With PBEsol, we obtain for Al$_{2}$Ga$_{3}$InN$_{6}$ [P3m1, trigonal] an energy of formation of -0.73 eV per atom.
Calculations on BeZn3Se4 [Pm] (+1.6% biaxial strain in the (010) plane) with PBEsol yield a static permittivity of 9.7.